1. ZnO (P63mc) with Nb on 6.25% of the Zn sites (2.6×10²¹ cm⁻³), periodic array of neutral dopants, at the undoped r2SCAN lattice, no spin-orbit coupling: HSE06 on r2SCAN geometries (remark: not checked against measurements; unreliable, as the coarse k-mesh may polarize the carriers falsely) VB edge exchange splitting (minority spin minus majority spin) 0.023 eV, exchange splitting of the conduction band minimum (minority minus majority spin) 0.206 eV